Simulation summary

formula	symmetry	system	method	remark	energy of substitution [eV]
Ge2Si5C5	P3m1	Sn substituting for Si (site 3 of 5), 1 in 20	DFT-LDA	doubtful: it includes the strain energy of another functional's geometry	0.67